Computed values

At the GGA-PBEsol level, BaPt<sub>5</sub> [P6/mmm] shows a lattice constant a of 5.532 Å, a lattice constant c of 4.297 Å, a density of 16.23 g/cm³ and a mean distance to the nearest neighbour of 2.763 Å. Experimentally, it has a = 5.505, c = 4.342 Å (CaCu5 type, quenched high-temperature phase) and a density of 16.21 g/cm³ (CaCu5 type, X-ray density, X-ray powder diffraction).